| Crystal | Symmetry | Case | Functional | Remark | Result |
|---|---|---|---|---|---|
| Sn2Pb3STe4 | Imm2 | - | mBJ | - | calculated bandgap 0.84 eV |
| plutonium(III) hydride | No. 194 | La_Pu defect, 1 of 6 replaced | DFT-r2SCAN | - | substitution energy E_sub -0.20 eV |
| ZrTeHI | - | Se_Te defect in a sheet, 1 of 9 replaced | r2SCAN+rVV10 | doubtful | conduction band minimum below the vacuum level 2.76 eV |
| InSeO₃F | No. 2 | - | DFT-r2SCAN | - | hole eff. mass (directional harmonic avg.) 1.740 mₑ |
| Ag₃PSe₄ | No. 31 | Bi_P defect, 1 of 4 replaced | DFT (LDA) | - | calculated largest energy gap near the Fermi level 0.452 eV; calculated occupied-unoccupied gap 0.040 eV |
| Ni₂PdSn₄ | No. 12 | - | r2SCAN+rVV10 | - | cell volume per atom 18.8 Å³/atom |
| Sr₂RhAgN | No. 123 | - | DFT-PBEsol | - | average DOS within approximately ±0.4 eV of the Fermi level 0.391 states/eV per atom; Hill-averaged shear modulus G_H 37.08 GPa; E_Hill 94.81 GPa; C11 113.3 GPa; C12 21.12 GPa; C13 36.07 GPa |
| SbAsSSe2 | Cm | - | r2SCAN+D3(BJ) | - | mass per unit volume 5.199 g cm⁻³; average nearest-neighbor distance ⟨d_NN⟩ 2.566 angstrom; a-axis lattice constant 6.726 angstrom; lattice parameter b 11.61 angstrom; unit cell dimension c 9.754 angstrom; conventional-cell β 103.3 degrees |
| ScSe5 | Cmcm | - | r2SCAN+rVV10+SOC | - | average DOS within approximately ±0.4 eV of the Fermi level 0.345 states/eV per atom |
| CdZn₂STe₂ | No. 119 | Znᵢ⁰ defect, vs. pure elements, 30 atoms/cell | DFT-PBEsol | - | defect formation enthalpy ΔH_f 1.67 eV |
| Ta3Nb3AsP5 | P1 | neutral Ta vacancy (next to 2 As and 4 P), 48-atom cell, from the pure elements | DFT-HSE06 | doubtful: it includes the strain energy of another functional's geometry | defect formation enthalpy ΔH_f 4.46 eV |
| ordered Cd₀.₇₅Zn₀.₂₅S₀.₅Te₀.₅ (112̄0) | No. 156 | film 4.3 angstroms in thickness | DFT-HSE06 | - | conduction band minimum below the vacuum level 3.13 eV |
| Rb₂PdF₂Cl₂ | No. 25 | Va_Cl⁰ defect, 28-atom host supercell | DFT-r2SCAN | - | mean outward NN displacement Δr around the defect 0.027 angstrom; maximum displacement of a host atom from its unrelaxed position 0.193 angstrom |
| Ruddlesden–Popper Sr3Ti2O7 | I4/mmm | W substituting for Sr (12-fold site), 1 in 12 | DFT-HSE06 | doubtful: it includes the strain energy of another functional's geometry | substitution energy E_sub 8.81 eV |
| Y3Bi2S | P-3m1 | - | SevenNet-0 (machine-learned potential) | - | cell volume per atom 27.8 Å³/atom |
| Pd4Au3Sn2 | C2/m | - | HISS | - | calculated bandgap 0.00 eV |